Computed values

Ir (space group Fm-3m), Ru-O pair (Ru on Ir's site and O off-centre on a vacant Ir site), 108-site supercell, 4.30 Å apart, on lattice sites 4.72 Å apart, sharing 1 host neighbour, O beside 3 Ir by r2SCAN -> minimum O-Ir distance 2.00 Å, off-center displacement of O 1.11 Å